crystal  symmetry  system  theory  remark  result
MgY3Ir2RhZn2  Amm2  neutral Mg vacancy, 36-atom cell  HISS  -  mean density of states in a window of roughly ±0.4 eV centred on E_F 0.347 states/eV per atom
Al3Ti  C2/m  -  HSE06  -  mean density of states in a window of roughly ±0.4 eV centred on E_F 0.365 states/eV per atom
Pd9ZnBi2  P4/mmm  Cd substituting for Pd (site 4 of 4), 11.1% Cd  r²SCAN+D3(BJ)+SOC  -  mean density of states in a window of roughly ±0.4 eV centred on E_F 0.447 states/eV per atom
Cu2ScSi  Cmcm  Sb_Si defect, 1/8 substitution  PBEsol  -  mean density of states in a window of roughly ±0.4 eV centred on E_F 0.397 states/eV per atom
A15-type GeV3  -  Na_Ge defect, 1/8 substitution  HSE06  -  mean density of states in a window of roughly ±0.4 eV centred on E_F 0.684 states/eV per atom
Ag2MoPd9  P4/mmm  V_Pd^0 defect (site 2 of 4), supercell of 24 atoms  HSE12s  -  mean density of states in a window of roughly ±0.4 eV centred on E_F 0.573 states/eV per atom
Ga3Mg3Pd2Rh  P-62m  V_Mg^0 defect, supercell of 27 atoms  HSE06  doubtful: the cells may differ in a second way, such as a distortion that only some of them made, so their differences needn't come from the stated change  mean density of states in a window of roughly ±0.4 eV centred on E_F 0.278 states/eV per atom
2H-NbS2  -  Br_S defect, 25% Br substitution  rVV10  -  mean density of states in a window of roughly ±0.4 eV centred on E_F 0.463 states/eV per atom
Cs2IrF2Br4  C2/m  -  PBEsol  -  mean density of states in a window of roughly ±0.4 eV centred on E_F 0.511 states/eV per atom; spin polarisation of the electronic states near the Fermi level -49.67 %; largest on-site spin moment 0.505 μ_B
CaPd2Sn  P63/mmc  Pb substituting for Sn, 1 in 8  PBEsol  -  mean density of states in a window of roughly ±0.4 eV centred on E_F 0.511 states/eV per atom
CsHg  P-1  Cd_Hg defect (9-fold site), 1/16 substitution  r2SCAN  -  mean density of states in a window of roughly ±0.4 eV centred on E_F 0.710 states/eV per atom
Al2CuZr  P4/mmm  Zn_Al defect, 1/16 substitution  LDA  -  mean density of states in a window of roughly ±0.4 eV centred on E_F 0.431 states/eV per atom
Ta6TiW  Pm-3  Mo_W defect, 1/4 substitution  r2SCAN  -  mean density of states in a window of roughly ±0.4 eV centred on E_F 0.922 states/eV per atom
CoRuY2  P4/mmm  Rh_Co defect, 1/8 substitution  PBEsol  -  mean density of states in a window of roughly ±0.4 eV centred on E_F 0.802 states/eV per atom; total magnetic moment per cell 0.092 μ_B
Sc5SiTe5  C2/m  -  r2SCAN  -  mean density of states in a window of roughly ±0.4 eV centred on E_F 0.301 states/eV per atom
Ti8CN3  P-4m2  neutral Ti vacancy (site 1 of 4), 24-atom cell  PBEsol  -  mean density of states in a window of roughly ±0.4 eV centred on E_F 0.670 states/eV per atom
SrCaBi6  P4/mmm  Cd substituting for Bi (next to 8 Bi and 4 Sr), 1 in 24  PBEsol  doubtful  mean density of states in a window of roughly ±0.4 eV centred on E_F 0.505 states/eV per atom
Hf2Se3TaTe3  Cm  -  r²SCAN+D3(BJ)  -  mean density of states in a window of roughly ±0.4 eV centred on E_F 0.371 states/eV per atom
HfTi5N6  P4/mmm  neutral Ti-on-Hf antisite, 48-atom cell  SOGGA  -  mean density of states in a window of roughly ±0.4 eV centred on E_F 0.420 states/eV per atom
Cu2RhSc  P4/mmm  V_Sc^0 defect, supercell of 32 atoms  r2SCAN  -  mean density of states in a window of roughly ±0.4 eV centred on E_F 0.262 states/eV per atom
TaMo3Se7Te  P3m1  Br substituting for Te, 1 in 4  LDA  doubtful: the cells may differ in a second way, such as a distortion that only some of them made, so their differences needn't come from the stated change  mean density of states in a window of roughly ±0.4 eV centred on E_F 0.268 states/eV per atom
Ga4Ni3RuY2  P-4m2  Ru_Y^0 defect, supercell of 30 atoms  vdW-DF-cx  -  mean density of states in a window of roughly ±0.4 eV centred on E_F 0.585 states/eV per atom
ScSn2Zr3  P-4m2  -  r²SCAN+SOC  -  mean density of states in a window of roughly ±0.4 eV centred on E_F 0.806 states/eV per atom
CoSe  P-3m1  Te substituting for Se, 1 in 18  HSE06  -  mean density of states in a window of roughly ±0.4 eV centred on E_F 0.635 states/eV per atom